Computed values

Zr₂TiN [P6₃/mmc, hexagonal] by PBEsol => density of states N(E) averaged over approximately EF ± 0.2 eV 0.945 states/eV per atom, shear modulus (VRH average) 69.52 GPa, Young's modulus (Voigt–Reuss–Hill average) 179.1 GPa, c11 255.8 GPa, c12 113.4 GPa, c13 69.64 GPa
NaCl-type ScAs, (001) surface, film 8.1 angstroms in thickness by PBEsol => density of states N(E) averaged over approximately EF ± 0.2 eV 0.143 states/eV per atom
Y3Rh2Sn, (101) film, about 10 Å thick (on the ordered crystal's own axes), with Pt for the outermost Rh by LDA => density of states N(E) averaged over approximately EF ± 0.2 eV 0.688 states/eV per atom
Ru₂Ni₂Cu₃ [R3m, rhombohedral] by HISS => density of states N(E) averaged over approximately EF ± 0.2 eV 0.487 states/eV per atom
Sc₃Pd₂Zn₃ [P-62m, hexagonal], (10-10) surface, film 11.9 angstroms in thickness by HISS+SOC => density of states N(E) averaged over approximately EF ± 0.2 eV 0.611 states/eV per atom
NbV₄W₅ [P4/mmm, tetragonal], (110) surface, film 6.5 angstroms in thickness by r2SCAN (remark: doubtful) => density of states N(E) averaged over approximately EF ± 0.2 eV 0.993 states/eV per atom
TiCoNiZn [F-43m, cubic], (110) surface, film 6.1 angstroms in thickness by LDA => density of states N(E) averaged over approximately EF ± 0.2 eV 0.850 states/eV per atom
Co₄Ni [Immm, orthorhombic], (001) surface, film 12.2 angstroms in thickness by GAM => density of states N(E) averaged over approximately EF ± 0.2 eV 1.223 states/eV per atom, spin polarization near the Fermi level -77.76 %, maximum site-projected spin moment 1.895 μ_B
La₂PtAl [R3m, rhombohedral], (11-20) surface, film 6.8 angstroms in thickness by r2SCAN+rVV10 => density of states N(E) averaged over approximately EF ± 0.2 eV 0.978 states/eV per atom
Co₂Pt₂Ni₅ [C2/m, monoclinic], (001) surface, film 10.8 angstroms in thickness by PBEsol => density of states N(E) averaged over approximately EF ± 0.2 eV 1.354 states/eV per atom, spin polarization near the Fermi level -69.07 %, maximum site-projected spin moment 2.016 μ_B
AgCu9 [P4/mmm], (101) surface, 7.7 Å film by HSEsol (remark: doubtful: the k-mesh, or the interpolation on it, may be too coarse) => density of states N(E) averaged over approximately EF ± 0.2 eV 0.235 states/eV per atom
Mg5Sb [Cmmm], (100) surface, 6.6 Å film by PBEsol => density of states N(E) averaged over approximately EF ± 0.2 eV 0.438 states/eV per atom
Ta₂Ni₃Ge [P6₃/mmc, hexagonal], (10-10) surface, film 4.2 angstroms in thickness by PBEsol => density of states N(E) averaged over approximately EF ± 0.2 eV 1.307 states/eV per atom
Ti2ZrMoC4 [R3m] by PBEsol => density of states N(E) averaged over approximately EF ± 0.2 eV 0.285 states/eV per atom, shear modulus (VRH average) 192.9 GPa, Young's modulus (Voigt–Reuss–Hill average) 470.6 GPa, c11 530.6 GPa, c12 135.3 GPa, c13 170.7 GPa
In3GaP2Sb2 [R3m] by PBEsol => density of states N(E) averaged over approximately EF ± 0.2 eV 0.038 states/eV per atom, shear modulus (VRH average) 26.90 GPa, Young's modulus (Voigt–Reuss–Hill average) 69.35 GPa, c11 94.95 GPa, c12 36.99 GPa, c13 30.67 GPa
ScPd₄Au₅ [P-1, triclinic] by HSE06 => density of states N(E) averaged over approximately EF ± 0.2 eV 0.238 states/eV per atom